DFT results

* Ti4Zr2C5 (C2/m, monoclinic), Na_{Zr} defect, 1-in-6 replacement: TM (remark: doubtful: it includes the strain energy of another functional's geometry) substitution energy 4.23 eV
* Ti3B3N (Cmcm, orthorhombic), (001)-oriented surface, d_slab = 4.5 Å: r2SCAN+D3(BJ)-ATM density of states within about 0.2 eV of the Fermi level 0.511 states/eV per atom
* Ti2TaGe (P4/mmm, tetragonal), (110)-oriented surface, d_slab = 11.7 Å: HSE12+SOC density of states within about 0.2 eV of the Fermi level 0.445 states/eV per atom
* Cr4AuGeC2 (P-6m2, hexagonal), Sb_{Cr} defect (site 2 of 2), 1-in-16 replacement: HSE (remark: doubtful: it includes the strain energy of another functional's geometry) substitution energy -11.08 eV